When a (110) slab of FePdNi4 [C2/m, monoclinic] (6.4 Å film) is calculated with DFT (PBEsol), the density of states within about 0.2 eV of the Fermi level is 1.258 states/eV per atom, the spin polarisation near the Fermi level is -74.00 % and the largest spin moment on one atom is 2.933 μB.